Computed values

Within HSE06 ΔSCF on r²SCAN geometries, an O atom (neighbours Zn at 1.90 Å (which has 3 O), Zn at 1.92 Å (3 O), Zn at 1.97 Å (4 O), Zn at 2.08 Å (4 O); 2.61 Å from the defect) at an O vacancy (charge +2; the missing O was bonded to 1 Ga and 3 Zn; nearest metals Zn at 2.3 Å, Zn at 2.4 Å, Ga at 2.7 Å, Zn at 2.7 Å and Zn at 3.2 Å) in amorphous Ga-Zn oxide (Ga:Zn = 1:5) (remark: not checked against measurements; a learned potential made the glass; without the cell's charged background, about 0.2 eV higher per unit of positive charge) is found to have a core-level O 1s binding-energy shift (relative to its element's mean in the defect-free film) of 1.34 eV.
Mg on Zn's site next to Si on Ga's site in InGaZnO4 (P2/m) (Ga and Zn ordered in rows, charge +1, atom: O with 1 Si at 1.63 Å, 1 Mg at 2.01 Å and 1 Zn at 2.05 Å, 1.6 Å from the defect) was studied in PBEsol ΔSCF on r²SCAN geometries (remark: such values missed their lab check), where its core-level O 1s binding-energy shift (relative to the same site in the perfect crystal) equals 0.78 eV and its core-level O 1s binding-energy shift (relative to the mean over O's sites in the perfect crystal) equals 0.88 eV.